## VFeNi6 [P4/mmm]
DFT (r2SCAN) results
electric field gradient (EFG) Vzz at vanadium nuclei: 0.73 ×10²¹ V/m²
EFG asymmetry parameter η at the V site: 0.00
V NQCC (absolute value): 0.916 MHz
highest V NQR frequency: 0.196 MHz
electric field gradient (EFG) Vzz at iron nuclei: 0.20 ×10²¹ V/m²
EFG asymmetry parameter η at the Fe site: 0.00

## Cs2CaRuH6 [P-3m1]
DFT (r2SCAN) results
electric field gradient (EFG) Vzz at hydrogen nuclei: 0.78 ×10²¹ V/m²
EFG asymmetry parameter η at the H site: 0.41
H NQCC (absolute value): 0.054 MHz
highest H NQR frequency: 0.046 MHz